Computed values

r²SCAN predicts that the (0001) surface of In2Ti6N7 (space group P-3m1) has a work function of 3.24 eV.
HSE gives Te2O5 (space group P21) a calculated band gap of 3.17 eV.
r²SCAN+rVV10 gives diopside (CaMgSi₂O₆) (gap: HSE06, wavelength: 589, thickness: 500) a calculated Kane energy of the transition across the least direct gap of 1.63 eV.
r²SCAN+rVV10 predicts that KPdVO₄ (space group P4/n) has a density of 3.70 g/cm³, an energy above competing phases of 137 meV/atom and a cohesive energy of 4.97 eV/atom.